Computed values

Task: estimate the RPBE result for a Ca2Zn5Si(001) slab (Amm2, No. 38) (slab: large).
Answer: ΔE_C (RPBE) 2.55 eV, RPBE-calculated adsorption energy E_ads for CO -0.65 eV and ΔE_C* − ΔE_CO* from RPBE 3.19 eV

Q: What does r²SCAN give for delafossite LaCuO2 (R-3m)?
A: The total magnetic moment per atom is 0.00 Bohr magnetons per atom.

Task: estimate the r²SCAN result for a Ba12SrAu7(11-20) slab (R-3, No. 148).
Answer: surface energy 0.38 J/m^2

Task: estimate the r2SCAN+rVV10 result for Hf3Al2 (P42/mnm).
Answer: total magnetic moment per atom 0.00 Bohr magnetons per atom

Task: estimate the r2SCAN+D4 result for TiTaSe4 (P2/m, No. 10).
Answer: total magnetic moment per atom 0.00 Bohr magnetons per atom

Q: What does r²SCAN give for CaZnSi (P63/mmc, No. 194)?
A: The total magnetic moment per atom is 0.00 Bohr magnetons per atom.

Task: estimate the r²SCAN result for AlCr4Se8 (F-43m, No. 216).
Answer: enthalpy of formation -0.84 eV/atom

Q: What does r2SCAN+U give for W3O8 (Pbam)?
A: The theoretical density is 8.07 g cm⁻³, the formation energy with respect to competing phases is 25 meV atom⁻¹ and the DOS(EF) is 0.07 per eV per atom.